DFT results

We ran DFT (r2SCAN) on a stack of monoclinic HfO2(010) between TiN(001) electrodes (interface 2) (remark: one small model of the interface) and found that its N(N–Hf)/A across the electrode/oxide interface is 4.7 per nm², its mean N-Hf bond length across the electrode/oxide interface is 2.45 Å, its N(Ti–O)/A across the electrode/oxide interface is 10.3 per nm² and its mean Ti-O bond length across the electrode/oxide interface is 2.12 Å.